DFT results

| Formula | Space group | System | Functional | Remark | Highest optical phonon frequency at Γ [cm-1] |
|---|---|---|---|---|---|
| TiNbCo6 | Fm-3m, #225 | - | PET-OMat-S (machine-learned potential) | without LO-TO splitting | 269 |
| SrLa2ZrO6 | R-3, #148 | - | SevenNet-l3i5 (machine-learned potential) | without LO-TO splitting | 619 |
| Cu12Si5 | R32, #155 | - | PET-OMat-S (machine-learned potential) | without LO-TO splitting | 314 |
| MgNiGa5 | P4/mmm, #123 | - | r²SCAN | without LO-TO splitting | 252 |
| CoNi5 | P-62m, #189 | - | GGA-PBEsol | without LO-TO splitting | 307 |
| AgIn2Sb | P4/mmm, #123 | - | MACE-MPA-0 (machine-learned potential) | without LO-TO splitting | 126 |
| RbNaAg2Te2 | P-3m1 | - | PET-MAD-S 1.6 (machine-learned potential) | without LO-TO splitting | 154 |
| CoAgAl2 | Fm-3m, #225 | - | PET-OMat-S (machine-learned potential) | without LO-TO splitting | 272 |
| Mo2CuCo5 | Amm2 | - | MACE-MPA-0 (machine-learned potential) | without LO-TO splitting | 258 |
| CoRhAs2 | P21/m | - | GGA-PBEsol | without LO-TO splitting | 293 |
| HfAgZn2 | Fm-3m, #225 | - | WC | without LO-TO splitting | 187 |
| Au7Ag2 | P-31m | - | GGA-PBEsol | without LO-TO splitting | 153 |
| CdZnTe2 | R3m, #160 | -3% biaxial strain in the (0001) plane | PET-OMat-S (machine-learned potential) | without LO-TO splitting | 170 |
| cubic Laves phase YCo2 | Fd-3m | - | MACE-MPA-0 (machine-learned potential) | without LO-TO splitting | 214 |
| C4H5BrClN3 | P-1, #2 | at 0.5 GPa | r2SCAN+D3(BJ) | without LO-TO splitting | 3522 |
| NaCdI3 | R-3, #148 | - | GGA-PBEsol | without LO-TO splitting | 140 |
| Ba2CoNiSb2 | P-6m2, #187 | - | GGA-PBEsol | without LO-TO splitting | 225 |
| SnMoS4 | Cm, #8 | - | rVV10 | without LO-TO splitting | 399 |
| Rh6Zn3Al2Ga | Cmmm, #65 | - | GGA-PBEsol | without LO-TO splitting | 336 |
| Hg2Mn2SeTe3 | P3m1, #156 | - | PET-OMat-S (machine-learned potential) | without LO-TO splitting | 181 |
| Fe5Ga | P-3m1, #164 | - | PET-OMat-S (machine-learned potential) | without LO-TO splitting | 291 |
| Zn7Ni | Fm-3m, #225 | - | GGA-PBEsol | without LO-TO splitting | 235 |
| C18H10Cl2N2O4 | P21/c, #14 | - | r2SCAN+D3(BJ) | without LO-TO splitting | 3226 |
| SrBa2PbTe4 | P2/m, #10 | - | r²SCAN | without LO-TO splitting | 128 |